Ti3Ir2NiGa2Si (space group Amm2) / PBEsol / bulk modulus B0: 197 GPa